PBEsol+DMFT run on Y3CuSe6 in P-1, +2% uniaxial strain along [001] finished: maximum dynamically screened moment of a d shell in the paramagnetic state = 0.030 μ_B, maximum instantaneous local moment of a d shell = 0.501 μ_B, m*/m_band = 1.005
PBEsol+DMFT run on WIr2Co in Amm2 finished: maximum dynamically screened moment of a d shell in the paramagnetic state = 0.366 μ_B, maximum instantaneous local moment of a d shell = 1.512 μ_B, m*/m_band = 1.369